{"compound": "CaP7", "space_group": "P2_1/c", "system": "(001) slab, CaP-terminated, with 2 P beneath", "method": "r2SCAN", "outward relaxation of surface Ca atoms relative to the slab center [angstrom]": -0.54, "outward relaxation of surface P atoms relative to the slab center [angstrom]": -0.04}
{"compound": "Mo2NCl7", "space_group": "P-1", "system": "(10-1) slab, terminated by a half layer of N, with 2 Cl, 2 Cl, MoCl2, Mo, 2 Cl, Mo, MoCl2, 2 Cl, 2 Cl, 2 N, 2 Cl, 2 Cl, MoCl2 and Mo beneath", "method": "r²SCAN+U+rVV10", "outward relaxation of surface N atoms relative to the slab center [angstrom]": -0.07}
{"compound": "SrCuAs", "space_group": "P6_3/mmc", "system": "(10-12) slab, CuAs-terminated, with 2 Sr beneath", "method": "r2SCAN", "outward relaxation of surface As atoms relative to the slab center [angstrom]": -0.13, "outward relaxation of surface Cu atoms relative to the slab center [angstrom]": -0.23}
{"compound": "CuCd2(PO4)2", "space_group": "P-1", "system": "(011) slab, Cd-terminated, with O beneath", "method": "r2SCAN", "outward relaxation of surface Cd atoms relative to the slab center [angstrom]": -0.61}
{"compound": "ZnSnBi2", "space_group": "I-42d", "system": "(101) slab, terminated by a half layer of Bi, with Zn beneath", "method": "r²SCAN+rVV10", "outward relaxation of surface Bi atoms relative to the slab center [angstrom]": -0.20}
{"compound": "CrB-type HfPt", "system": "(010) slab, Hf-terminated, with Pt beneath", "method": "r2SCAN", "outward relaxation of surface Hf atoms relative to the slab center [angstrom]": -0.13}
{"compound": "TiW4B6", "space_group": "Cmmm", "system": "(010) slab, B-terminated, with W, W, B and B beneath", "method": "r2SCAN", "outward relaxation of surface B atoms relative to the slab center [angstrom]": -0.24}
{"compound": "Ba3Al2Si2", "space_group": "Immm", "system": "(011) slab, terminated by a half layer of Ba, with Ba and Si beneath", "method": "r2SCAN", "outward relaxation of surface Ba atoms relative to the slab center [angstrom]": -0.19}